{"formula": "SnTi3O8", "sg": "C222, orthorhombic", "xc": "CAM-B3LYP", "remark": "doubtful: it includes the strain energy of another functional's geometry", "TiO2–SnO2 mixing energy (I41/amd endmembers as reference) [meV atom⁻¹]": 21.12}